HSE06 predicts that Zr-site Pb in monoclinic zirconium(IV) oxide (P2₁/c) (charge +1, spin 1/2, about C1 symmetry, nucleus: Zr with 7 O at 2.06 to 2.28 Å, 2.13 Å from the atom with the most spin) (remark: the isotropic part lacks core polarization) has a Zr-91 spin-dipolar hyperfine constant A_dip (A∥ = A_iso + 2A_dip) of 0.43 MHz.